According to HSE06 on r2SCAN geometries, 3C-SiC (F-43m) with In on 3.7% of the C sites (1.8×10²¹ cm⁻³) (periodic array of neutral dopants, at the undoped r2SCAN lattice, no spin-orbit coupling) (remark: not checked against measurements; dopant states pin the Fermi level, so the carrier count is an estimate) has a computed centroid of the minority-spin In p-derived in-gap level, measured from the valence band maximum of 1.25 eV, a computed bottom of the minority-spin indium p level in the gap above the valence band edge of 1.22 eV, a computed maximum energy of the minority-spin In p-derived gap states above the VBM of 1.28 eV, an electron filling of the spin-minority In p-derived gap level of 100 % and a percentage of the minority-spin In p in-gap level residing on the In atom of 37 %.